Simulation summary

When an Y–W defect pair (Y_{Hf}–W_{Hf}) in m-HfO₂ (charge -1, spin 1, about C1 symmetry, nucleus: Hf with 7 O at 2.04 to 2.23 Å, 3.4 Å from the atom with the most spin) is calculated with DD-PBE0 on HSE06 geometries (remark: hardly checked against measurements for such a metal; the isotropic part lacks core polarization), the isotropic component of the ¹⁷⁷Hf hyperfine tensor is 5.29 MHz and the dipolar ¹⁷⁷Hf hyperfine coupling constant T (A∥ = a_iso + 2T) is 0.18 MHz. We ran HSE06 hybrid DFT on a N–Ga defect pair (N_{O}–Ga_{Hf}) in ordered Hf₀.₅Zr₀.₅O₂ [Pc] (polar orthorhombic phase, Hf and Zr in alternate (001) planes, charge -1, spin 1/2, on the O site with 2 Hf and 1 Zr at a mean 2.11 Å, about C1 symmetry, nucleus: Hf with 6 O at 2.03 to 2.29 Å and 1 N at 2.22 Å, 2.22 Å from the atom with the most spin) (remark: this charge is never the stable one; the isotropic part lacks core polarization) and found that its isotropic component of the ¹⁷⁷Hf hyperfine tensor is -20.0 MHz and its dipolar ¹⁷⁷Hf hyperfine coupling constant T (A∥ = a_iso + 2T) is -0.76 MHz.